Computed values

Calculations on Sc3AlAs4S16 in No. 82 with HSE06 (remark: doubtful: the cell and its end members may not have kept one structure) yield a mixing enthalpy with respect to I-4 ScAsS4 and I-4 AlAsS4 of 1.929 meV atom⁻¹.
With PBEsol, we obtain for ScAlAs2S8 in P-4 (remark: doubtful: the cell and its end members may not have kept one structure) a mixing enthalpy with respect to I-4 ScAsS4 and I-4 AlAsS4 of 14.12 meV atom⁻¹.